MnMoO4 (I-4) by r²SCAN+U+rVV10 → electrons per atom (filled shells, Mn 3d) 5.1, band centre from the valence band top (filled shells, Mn 3d) -1.71 eV, electrons per atom (filled shells, Mo 4d) 3.4, band centre from the valence band top (filled shells, Mo 4d) -4.66 eV, electrons per atom (filled shells, O 2p) 4.9, band centre from the valence band top (filled shells, O 2p) -3.07 eV
C14H11NO2S (P-1, #2) by r²SCAN+rVV10 → electrons per atom (filled shells, N 2p) 3.4, band centre from the valence band top (filled shells, N 2p) -3.64 eV, electrons per atom (filled shells, S 3p) 1.5, band centre from the valence band top (filled shells, S 3p) -7.15 eV
C13H10Br2FNO (P-1, #2) by r²SCAN+rVV10 → electrons per atom (filled shells, C 2p) 2.7, band centre from the valence band top (filled shells, C 2p) -5.20 eV, electrons per atom (filled shells, H 1s) 0.7, band centre from the valence band top (filled shells, H 1s) -6.12 eV, electrons per atom (filled shells, O 2p) 4.6, band centre from the valence band top (filled shells, O 2p) -3.42 eV
Rb3NdDy2S6 (C2/m, #12) by r²SCAN+rVV10 → electrons per atom (filled shells, Rb 4p) 6.0, band centre from the valence band top (filled shells, Rb 4p) -10.07 eV, electrons per atom (filled shells, Nd 5d) 1.8, electrons per atom (filled shells, Dy 5d) 1.8, electrons per atom (filled shells, S 3p) 4.9, band centre from the valence band top (filled shells, S 3p) -1.35 eV
SrLaZn4 (P6/mmm, #191) by r2SCAN meta-GGA → electrons per atom (filled shells, La 5d) 3.3, band centre from the Fermi level (filled shells, La 5d) -1.73 eV, electrons per atom (filled shells, La 4f) 0.2, band centre from the Fermi level (filled shells, La 4f) -1.04 eV, electrons per atom (filled shells, Zn 3d) 10, band centre from the Fermi level (filled shells, Zn 3d) -7.16 eV
TaFe2Rh (P4/mmm) by r2SCAN meta-GGA → electrons per atom (filled shells, Ta 5d) 4.0, band centre from the Fermi level (filled shells, Ta 5d) -3.24 eV, electrons per atom (filled shells, Fe 3d) 6.7, band centre from the Fermi level (filled shells, Fe 3d) -2.48 eV, electrons per atom (filled shells, Rh 4d) 8.3, band centre from the Fermi level (filled shells, Rh 4d) -3.40 eV
Ca3Cu6Ga5 (Immm) by r2SCAN meta-GGA → electrons per atom (filled shells, Cu 3d) 9.7, band centre from the Fermi level (filled shells, Cu 3d) -3.30 eV, electrons per atom (filled shells, Ga 4s) 1.4, band centre from the Fermi level (filled shells, Ga 4s) -6.45 eV, electrons per atom (filled shells, Ga 4p) 2.8, band centre from the Fermi level (filled shells, Ga 4p) -2.64 eV
Pu2BrF4 (R-3m, #166) by r²SCAN+U → electrons per atom (filled shells, Pu 6d) 0.9, band centre from the Fermi level (filled shells, Pu 6d) -7.67 eV, electrons per atom (filled shells, Pu 5f) 5.6, band centre from the Fermi level (filled shells, Pu 5f) -1.40 eV, electrons per atom (filled shells, Br 4p) 5.3, band centre from the Fermi level (filled shells, Br 4p) -5.32 eV